R-3 ZnSnF6(01-12)/C2/c Nb2O5(100) heterointerface; r2SCAN+rVV10 with HSE06 band edges; hole barrier from the film into the substrate -1.69 eV; electron barrier from the substrate into the film 0.532 eV